DFT results

cubic boron arsenide, W in an interstitial position / DD-RSH-CAM (remark: a lower state may be missing; spin-orbit coupling matters here, and is left out; less sure for a partly filled d or f shell; a charge may not be stable; this method missed its lab check) / transition level above valence band (+2/+1): 0.10 eV / transition level below conduction band (+2/+1): 1.69 eV
clean (111) facet of Cu, reaction RuCp2 → C10H9Ru* + H* (by C-H scission; RuCp2 = bis(cyclopentadienyl)ruthenium) at a full inhibitor layer of butanethiol (bound by BuSH → C4H9S* + ½ H2; 6.1 per nm²), less one molecule per cell,, 1.48 nm² cell, gas at 10 Pa / transition-state theory on r²SCAN+rVV10 (remark: not checked against measurements; with estimated vibrations) / Arrhenius activation energy of the reaction from the adsorbed state (250 °C): 2.10 eV / log10 of the prefactor of the reaction from the adsorbed state in s⁻¹ (250 °C): 12.7 / log10 of the rate constant of the reaction from the adsorbed state in s⁻¹ (250 °C): -7.5 / log10 of the reverse rate constant in s⁻¹ (250 °C): 7.6 / log10 of the reaction probability per collision (250 °C): -20.1
HfO2/SiO2 on Si(001) (model 2), Si atom (bonded to 3 Si at 2.27 to 2.35 Å; 0.0 Å from the defect's centre; 1.1 Å into the Si from the Si/SiO2 interface at the channel's upper face) at a Si dangling bond (backed by three Si) (charge +1; 1.1 Å into the Si from the Si/SiO2 interface at the channel's upper face) in a stack / HSE06 (remark: one small model of the interface) / intrinsic-atomic-orbital (IAO) charge of Si (ground state): 0.25 e
amorphous Al2O3 with a surface fluorine density of 7.2 nm⁻², S atom (bonded to 2 H, and to Al of the surface; donating an H bond to F) of intact adsorbed H2S, coverage 0.90 per nm² / r²SCAN ΔSCF on r²SCAN+rVV10 geometries (remark: its lab check passed, but had no case like this; one small patch, and a learned potential made the glass; the surface is metastable, as it has a lower form; a bond of the surface opens) / core-level S 2p3/2 binding energy (from the vacuum level of the adsorbate-free surface, calibrated to one measured line): 171.14 eV
low-density a-InGaZnO4 (ρ = 5.24 g/cm³), O atom (bonded to 1 In, 1 Ga and 1 Zn at 1.81 to 2.09 Å), defect-free, quenched sample 7 / r²SCAN with semicore states (remark: such values missed their lab check; a learned potential made the glass) / quadrupole coupling C_Q of ¹⁷O: 5.12 MHz
hydrogen-terminated 4H-SiC(11-20) surface, reaction SiCl2(g) + H* → SiHCl2* (insertion in a surface bond) at a surface Si atom, 1.07 nm² cell / RPBE//r²SCAN+rVV10 (remark: not checked against measurements) / adsorption energy before reaction (negative if bound): 0.06 eV / reaction energy (from the separated reactants to the product): -0.70 eV
Y/Ta co-doped tetragonal ZrO2 (P42/nmc) with 12.5% Y and 12.5% Ta on the cation sites, stress-free, one quasi-random Zr24Y4Ta4O64 cell / HSE06 (remark: not checked against measurements) / shortest edge of the pseudocubic cell: 5.102 Å / middle edge of the pseudocubic cell: 5.116 Å / longest edge of the pseudocubic cell: 5.198 Å
Si(001)-(2×1)-H surface, one Ge atom located just below the surface reaction site, reaction SiH4(g) + H* → SiH3* + H2(g) (exchange with a surface group; the molecule's Si atom gives one of its own H atoms to the leaving group, and takes the surface's) at a surface Si atom, 2.36 nm² cell / RPBE//r²SCAN+rVV10 (remark: not checked against measurements; a lower path may exist) / activation barrier (from the adsorbed state): 2.20 eV / transition-state energy (relative to the separated reactants): 2.38 eV / reverse barrier (from the adsorbed products): 2.32 eV / overall barrier (largest rise from any state to a later one, desorption included): 2.38 eV
beta-Si3N4 (space group P63/m), interstitial C, net spin 1 μB at charge -1 and 0 μB at charge -2, in a metastable form at charge -1 / DD-r²SCAN / mass-weighted displacement ΔQ between the charge states (-1/-2): 2.96 amu^½ Å / largest displacement of an atom between the charge states (-1/-2): 0.51 Å
clean TiN(100), reaction [C4H9S]* + MoCl5 → Cl* + [C4H9S]MoCl4 at a full inhibitor layer of butanethiol (bound by BuSH → C4H9S* + ½ H2; 5.6 per nm²), less one molecule per cell,, 1.78 nm² cell, gas at 10 Pa / transition-state theory on optB88-vdW//r²SCAN+rVV10 (remark: not checked against measurements; from a constrained structure, not a true saddle; the reference layer relaxed to a lower form; the top may be a constrained point on the way into the layer; with estimated vibrations) / log10 of the reaction probability per collision (400 °C): -3.3
adsorbed Ir monomer on fully F-capped Si(111) (one F per topmost Si) / transition-state theory on HSE06//r²SCAN+rVV10 with r²SCAN+rVV10's prefactor (remark: the same calculation in r2SCAN+rVV10 missed its lab check on barriers; it lies within the top layers, so is no ordinary adatom; may depend on the cell and k-mesh; an idealized termination) / rate per path of hopping in the easiest direction (25 °C): 8.4e-22 s⁻¹ / rate per path of hopping in the easiest direction (100 °C): 4.2e-15 s⁻¹ / rate per path of hopping in the easiest direction (250 °C): 1.8e-07 s⁻¹ / rate per path of hopping in the easiest direction (400 °C): 0.0031 s⁻¹
the gas-phase reaction cyclo[C(CH2CH3)(SiH3)CHCHCHCH] → EtCp + SiH3 / PBE0-D3(BJ) (remark: not checked against measurements) / reaction enthalpy at 298 K: 265.2 kJ/mol / reaction entropy at 298 K and 1 bar: 178 J/(mol K)
L12 Pt3Ag, r2SCAN structure / r²SCAN + Boltzmann transport with a constant mean free path (remark: this method missed its lab check) / apparent carrier density from the size of the mean Hall coefficient at 295 K: 7.59 ×10²² cm⁻³ / Hall mobility at 295 K per nm of mean free path: 1.18 cm²/(V s)
amorphous Ga-Zn oxide (Ga:Zn = 2:1), O atom (bonded to 3 Ga; 1.63 Å from the defect) at interstitial H (charge -1; as a hydroxyl; nearest metals Ga at 2.4 Å, Zn at 2.4 Å, Ga at 2.7 Å, Ga at 2.9 Å and Ga at 2.9 Å) / HSE06 on r²SCAN geometries (remark: such values missed their lab check; a learned potential made the glass; metals trap two of the electrons, and in HSE06 such forms are almost never as stable as charge +1; includes a lasting rearrangement of the glass) / quadrupole coupling C_Q of ¹⁷O: -2.46 MHz
Σ5 (001) twist grain boundary in fcc Rh / r²SCAN (remark: not checked against measurements) / work of separation: 4.09 J/m²
S vacancy in free-standing monolayer 2H-MoS2 under 2% biaxial tensile strain / r²SCAN+rVV10 (remark: such values missed their lab check) / transition level above valence band (0/-1): 1.23 eV / transition level below conduction band (0/-1): 0.06 eV / transition level relative to the vacuum level (0/-1): -4.79 eV
monoclinic ZrCu (space group P21/m), r2SCAN structure, axes a < b < c / r²SCAN with spin–orbit coupling (remark: the lattice has imaginary phonons at 295 K in one or more functionals) / mean Fermi velocity: 2.84 ×10⁵ m/s
hydroxyl-covered wurtzite-type ZnO(0001) bearing 5.6 bridge-bonded OH groups per square nanometer, surface O atom (bonded to Zn, and to Si of the adsorbate; 0.1 Å above the adsorbate-free surface's top heavy atom) beside the adsorbed product of the step O-H* + SiH2Cl2 → O-SiH2Cl* + HCl, coverage 0.92 per nm² / PBEsol ΔSCF on r²SCAN+rVV10 geometries (remark: its lab check passed, but had no case like this; the slab has an unscreened polarization field; the slab's own field lowers the top's lines by roughly 0.2 eV against the substrate's; the product may have lower forms) / core-level O 1s binding energy (from the vacuum level of the adsorbate-free surface, calibrated to one measured line): 534.19 eV / core-level O 1s binding-energy shift (relative to the substrate's own line): 0.67 eV
Ir (space group Fm-3m), cleavage on the (211) plane / r²SCAN (remark: this method missed its lab check; leaves out plastic flow and lattice trapping) / Griffith mode-I fracture toughness (lowest over the crack front's directions): 1.94 MPa m^0.5 / Griffith mode-I fracture toughness (highest over the crack front's directions): 1.97 MPa m^0.5
uncharged 180° domain wall in an NbOI2-type monolayer of NbOCl2, at +2% strain along the metal-oxygen chain axis with the other axis held, started within a pair of chains, two walls per 4 cells / LDA (remark: not checked against measurements; the wall may be at a saddle, and functionals differ widely) / wall energy (negative if stripes are preferred): 0.96 meV/Å / wall width (from the steepest gradient between rows): 3.0 Å / peak polar displacement between the walls as a share of the uniform layer's: 1
aqueous cleavage of the Ge-Si bond of Ge(OSiH3)3-SiH3 (a cluster model of SiGe under its native oxide) by F⁻, 3 further explicit waters, etchant at 1 mol/L, associative path / PBE0-D3(BJ)/SMD//B3LYP-D4 (remark: this method missed its lab check; B3LYP-D4 and ωB97M-V disagree, so the saddle may be misplaced; ωB97M-V's barriers for Ge and SiGe are far above those from measured etch rates) / Gibbs energy barrier at 25 °C (largest rise from the reactants or any minimum reached first): 165.4 kJ/mol / log10 of the Eyring rate per bond in s⁻¹ (25 °C, 1 mol/L of etchant): -16.2
bare W(110), 1-hexyne adsorbed, 1.13 nm² cell / transition-state theory on optB88-vdW//r²SCAN+rVV10 (remark: not checked against measurements) / Arrhenius activation energy of molecular desorption (250 °C): 4.42 eV / log10 of the rate constant of molecular desorption in s⁻¹ (150 °C): -33.3 / log10 of the rate constant of molecular desorption in s⁻¹ (250 °C): -23.2 / log10 of the rate constant of molecular desorption in s⁻¹ (350 °C): -16.4 / log10 of the rate constant of molecular desorption in s⁻¹ (450 °C): -11.5
clean InP(110), reaction MoO2Cl2 → MoO2Cl* + Cl* (dissociative adsorption), 1.47 nm² cell / r²SCAN+rVV10 / zero-point correction to the activation barrier (from the adsorbed state): 0.00 eV / zero-point correction to the transition-state energy (relative to the separated reactants): 0.01 eV / zero-point correction to the adsorption energy before reaction: 0.02 eV / zero-point correction to the reaction energy (from the separated reactants to the product): 0.01 eV
surface reaction HF(ads) → F(ads) + H(ads) on Si-terminated Mo3Si(110) / optB88-vdW//rev-vdW-DF2 (remark: not checked against measurements) / reaction energy (each species adsorbed separately): -1.06 eV
gaseous SiHF2Br⁻, doublet, anion of: bromodifluorosilane / ωB97X-D3(BJ) / Hirshfeld spin population on the H atom: 0.05 / lowest Hirshfeld spin population on one F atom: 0.03 / highest Hirshfeld spin population on one F atom: 0.09 / Hirshfeld spin population on the Br atom: 0.20
SiClI2 on CsCl-structured RuSi(110), mixed Ru/Si termination / rev-vdW-DF2 (remark: this method missed its lab check) / formation energy (against HCl(g), SiH4(g), HI(g) and H2(g)): -4.43 eV
loss of one Cl atom from adsorbed SiCl4 to the Mo(110) surface, leaving SiCl3* and Cl* / rev-vdW-DF2 (remark: not checked against measurements) / reaction energy (each species adsorbed separately): -2.79 eV
α-quartz SiO2 (space group P3221), F on O's site next to P on Si's site, charge +1, spin 1/2, about C1 symmetry, nucleus: Si with 4 O at 1.59 to 1.68 Å, 2.97 Å from the atom with the most spin, mean of 2 alike / DD-PBE0 on HSE06 geometries (remark: this charge is never the stable one) / net spin on the atom (in its Voronoi cell): 0.001 electrons
cubic platinum (space group Fm-3m), N at a vacancy trap site, N next to 4 Pt / r²SCAN (remark: not checked against measurements; run without spin, though r2SCAN would give the crystal moments; a site further from the vacancy may bind it more) / binding energy of interstitial N to the vacancy (positive if they attract, without zero-point energy): 0.10 eV / binding energy of interstitial N to the vacancy (positive if they attract, with zero-point energy): 0.10 eV
loss of one H atom from adsorbed CH2CHCH2 to the Ni(111) surface, leaving CH2CHCH* and H* / optB88-vdW//rev-vdW-DF2 (remark: the same calculation in rev-vdW-DF2 missed its lab check) / activation barrier from the adsorbed reactant: 0.60 eV
Σ55 (9-52)[11-2] symmetric tilt grain boundary in bcc Nb / r²SCAN + Landauer transport (remark: this method missed its lab check) / specific resistance: 0.650 fΩ m² / mean electron reflection probability: 55.1 % / Landauer conductance per area: 0.8484 ×10¹⁵ S/m²
SiOCN (amorphous, 11 at% H, model formula Si40O40N18C10H14), one HCl molecule, at one cell's bottleneck, in a ring of 7 Si, 2 N and 5 O atoms, centred 1.75 Å from the nearest atom of the undisturbed glass, closest contact H to O 1.84 Å / transition-state theory on r²SCAN+rVV10 (remark: not checked against measurements; the glass is a bond-switching model; may hold only below about 10^3 Pa; for the intact gas, which may also react with the glass; uncertain by an order of magnitude or more; a real film may be far more permeable) / log10 of the permeability in mol/(m s Pa) (that cell's, dilute gas, 25 °C): -61.3